gas-phase dissociative ionization e⁻ + GaCl3(py) → GaCl2(py)⁺ + Cl + 2 e⁻, py: pyridine
functional: B2GP-PLYP-D3(BJ)//ωB97X-D3(BJ)
remark: not checked against measurements
thermochemical onset at 0 K: 10.49 eV

gas-phase dissociative electron attachment e⁻ + iPrCp → C5H4 (SMILES [C]1C=CC=C1) + iPr⁻, parent molecule: isopropylcyclopentadienyl radical
functional: B2GP-PLYP-D3(BJ)//ωB97X-D3(BJ)
remark: not checked against measurements
thermochemical onset at 0 K: 4.66 eV